DFT results

Hf4AgSi4 in C2/m
functional: r2SCAN
ε2 at 3 eV excluding the intraband (Drude) term: 14
ε2 at 5 eV excluding the intraband (Drude) term: 12